Computed values

HgMg3Se4 [P-43m] by MS0 => ΔEf -1.10 eV atom⁻¹
Cu2AlGaSTe3 [P1] by r2SCAN+D3(BJ)-ATM (remark: doubtful: it includes the strain energy of another functional's geometry) => ΔEf -0.46 eV atom⁻¹
Ag2La2ON3 [Pm] by SevenNet-l3i5 (machine-learned potential) => mean atomic volume 15.5 Å³ per atom
Sn2CGe [P3m1] by GGA-PBEsol => mean atomic volume 21.7 Å³ per atom